First-principles data

Compound; Case; Functional; Remark; Result
a-InGaZnO₄ cooled at a rate of 270 × 10¹² K/s; "In atom (neighbours O at 2.14, 2.14, 2.16, 2.18 and 2.24 Å; nearest metal Zn at 3.08 Å; 2.29 Å from the defect) at an O vacancy (charge +1; the missing O was bonded to 2 In, 1 Ga and 1 Zn; nearest metals Ga at 1.9 Å, Zn at 2.0 Å, In at 2.2 Å, In at 2.3 Å and Ga at 3.7 Å)"; r2SCAN; "not checked against measurements; a learned potential made the glass; it may ionize in a larger cell; this method's Ga and In couplings were 30 to 70% too small in two measured radicals; the isotropic part lacks core polarization; this form is never the stable one in HSE06"; "isotropic ¹¹⁵In hyperfine coupling 863 MHz; principal ¹¹⁵In hyperfine value (smallest in size) 852 MHz; principal ¹¹⁵In hyperfine value (middle in size) 853 MHz; principal ¹¹⁵In hyperfine value (largest in size) 884 MHz"
amorphous HfO₂ film surface with an areal OH density of 6.7/nm²; "reaction Hf(NEtMe)4 → HfC12H32N4(H)* (in which the surface's O-H bond parts, with what it took from the surface in brackets; Hf(NEtMe)4 = tetrakis(ethylmethylamido)hafnium) at a full inhibitor layer of trimethoxy(propyl)silane (bound by Si(nPr)(OMe)3 + H* → SiC5H13O2* + CH4O; 2.5 per nm²), 1.19 nm² surface unit cell, gas-phase pressure of 10 Pa"; transition-state theory on rev-vdW-DF2//r2SCAN+rVV10; "not checked against measurements; an unconfirmed saddle; one patch of a glass that a learned potential made; other bonds change too; the product can fall back, so it assumes a further step that takes 1 s; with estimated vibrations"; "log10 of the net rate per site in s⁻¹, ignoring competing reactions (150 °C) -26.0; log10 of the net rate per site in s⁻¹, ignoring competing reactions (250 °C) -24.6; log10 of the net rate per site in s⁻¹, ignoring competing reactions (350 °C) -23.9"
methylated amorphous SiO₂ with 2.8 Si-CH₃/nm² and 1.4 OH/nm² (model of SiOCH); "reaction C4H11O3Si* + H* → C4H10 + H2O3Si* at a full inhibitor layer of butyltrihydroxysilane (bound by Si(nBu)(OH)3 → SiC4H11O3* + H*; 2.8 per nm²), 1.45 nm² surface unit cell"; r2SCAN+rVV10; "this method missed its lab check on layers' densities and losses; one patch of a glass that a learned potential made; the slab may have a lower form"; "activation barrier 2.52 eV; reaction energy (to the adsorbed products) -0.89 eV; reaction energy (to the separated products) -0.46 eV; desorption energy of the gaseous product 0.43 eV"
bare Si(100), with buckled dimers (p(2×2)); "F atom (bonded to C; one of 3 alike) of intact adsorbed CF3COOH, coverage 0.85 per nm²"; r2SCAN on r2SCAN+rVV10 geometries; at best metastable, as a reacted form is lower; "Bader charge of F (ground state) -0.67 e; Bader charge of F (with the core hole, counting its charge) 0.07 e; adsorbate's gain of Bader electrons with the core hole (which overstates the charge transfer) 0.18; range of the initial-state F 1s shifts over the like atoms (highest less lowest) 0.08 eV"
reaction MoCp(NO)* → Mo(NO)* + (Cp)* on Mo(321); -; harmonic transition-state theory on optB88-vdW//rev-vdW-DF2; "the same calculation in rev-vdW-DF2 missed its lab check on barriers; DFT didn't follow the whole path"; "log10 of the forward rate constant in s⁻¹ (200 °C) 5.3; log10 of the forward rate constant in s⁻¹ (300 °C) 6.8; log10 of the forward rate constant in s⁻¹ (400 °C) 7.9"
clean (0001) facet of Ru; "reaction HfCl4 → HfCl3* + Cl* at a full inhibitor layer of butylamine (bound by BuNH2 → C4H10N* + ½ H2; 2.5 per nm²), less one molecule per cell,, 1.57 nm² surface unit cell, gas-phase pressure of 10 Pa"; transition-state theory on rev-vdW-DF2//r2SCAN+rVV10; "not checked against measurements; the product can fall back, so it assumes a further step that takes 1 s; with estimated vibrations"; "log10 of the net rate per site in s⁻¹, ignoring competing reactions (150 °C) -0.8; log10 of the net rate per site in s⁻¹, ignoring competing reactions (250 °C) -0.5; log10 of the net rate per site in s⁻¹, ignoring competing reactions (350 °C) -0.4"